DFT results

WCrZr<sub>10</sub> (No. 2), ε<sub>biax</sub> = +1.6% in the (001) plane, all other strains zero; HSE06; DOS near E<sub>F</sub> (about ±0.4 eV): 0.992 states/eV per atom
FeLuNO (No. 123), UUDD spin arrangement; PBEsol; DOS near E<sub>F</sub> (about ±0.4 eV): 0.581 states/eV per atom; largest on-site spin moment: 3.176 μ_B; relative energy ΔE (FM start = 0): -23.67 meV per Fe atom
GaAlAg<sub>4</sub>Y<sub>6</sub> (No. 12); BEEF-vdW; DOS near E<sub>F</sub> (about ±0.4 eV): 0.911 states/eV per atom
TiZrSi<sub>2</sub> (No. 25); r²SCAN; DOS near E<sub>F</sub> (about ±0.4 eV): 0.519 states/eV per atom
PtMo<sub>3</sub>S<sub>7</sub>Te (No. 6), +1.2% [100] uniaxial strain; rev-vdW-DF2; DOS near E<sub>F</sub> (about ±0.4 eV): 0.173 states/eV per atom; elastic strain energy: 1.201 meV/atom; tension-positive uniaxial stress: 1.673 GPa
Mo<sub>4</sub>TaSe<sub>10</sub> (No. 1), under an applied pressure of 1.5 GPa; TM; DOS near E<sub>F</sub> (about ±0.4 eV): 0.334 states/eV per atom
Hf<sub>12</sub>Te<sub>3</sub>S (No. 1), (001) plane strained biaxially by +3.6%; rev-vdW-DF2; DOS near E<sub>F</sub> (about ±0.4 eV): 0.666 states/eV per atom
AlPd<sub>2</sub>Pt (No. 69); HSE06; DOS near E<sub>F</sub> (about ±0.4 eV): 0.361 states/eV per atom
NiPt<sub>12</sub>Re<sub>3</sub> (No. 123); MS-PBEl; DOS near E<sub>F</sub> (about ±0.4 eV): 1.167 states/eV per atom; spin polarization near the Fermi level: -5.81 %; largest on-site spin moment: 0.965 μ_B
NbVB2 (P-1); MS-PBEl; DOS near E<sub>F</sub> (about ±0.4 eV): 0.290 states/eV per atom
InAl2NSb2 (P3m1), on the lattice of InAl2NAs2; LDA; DOS near E<sub>F</sub> (about ±0.4 eV): 0.333 states/eV per atom
MoW<sub>3</sub>Se<sub>4</sub>Te<sub>4</sub> (No. 6), (001) plane strained biaxially by +1.5%; r2SCAN+D3(BJ); DOS near E<sub>F</sub> (about ±0.4 eV): 0.257 states/eV per atom; elastic strain energy: 6.085 meV/atom; average in-plane normal stress (+ tensile, − compressive): 2.680 GPa
InFe<sub>2</sub>Si (No. 123), FM ordering; HSE06; DOS near E<sub>F</sub> (about ±0.4 eV): 0.369 states/eV per atom; spin polarization near the Fermi level: -54.99 %; largest on-site spin moment: 2.275 μ_B
MoP2 (Pa-3); PBEsol+SOC; DOS near E<sub>F</sub> (about ±0.4 eV): 0.888 states/eV per atom; largest on-site spin moment: 1.774 μ_B; magnitude of the largest atomic orbital magnetic moment: 0.044 μ_B
SnHgCuAgSe<sub>4</sub> (No. 40); r²SCAN; DOS near E<sub>F</sub> (about ±0.4 eV): 0.251 states/eV per atom; energy relative to the ordered I-4 structure: 46.03 meV/atom
Li4Ga4Se7Te (P3m1); rev-vdW-DF2; DOS near E<sub>F</sub> (about ±0.4 eV): 0.369 states/eV per atom